Simulation summary

When Ru(acac)3 adsorbed on Al-terminated RuAl(100) (acac: acetylacetonate) is calculated with detailed balance with unit sticking on optB88-vdW//rev-vdW-DF2 (remark: the same calculation in rev-vdW-DF2 missed its lab check on binding energies), the desorption rate constant at 200 °C, log10(k/s⁻¹) is -19.1, the desorption rate constant at 300 °C, log10(k/s⁻¹) is -12.0 and the desorption rate constant at 400 °C, log10(k/s⁻¹) is -7.0.
We ran detailed balance with unit sticking on RPBE//rev-vdW-DF2 on N2 on Mo(321) (remark: the same calculation in rev-vdW-DF2 missed its lab check on binding energies) and found that its desorption rate constant at 200 °C, log10(k/s⁻¹) is 6.5, its desorption rate constant at 300 °C, log10(k/s⁻¹) is 8.2 and its desorption rate constant at 400 °C, log10(k/s⁻¹) is 9.5.